{"compound": "lithium thallium cerium sulfide (LiTlCe₂S₄)", "space_group": "No. 63", "method": "r2SCAN+rVV10", "calculated least direct gap [eV]": 0.47, "calculated band gap with spin-orbit coupling [eV]": 0.39}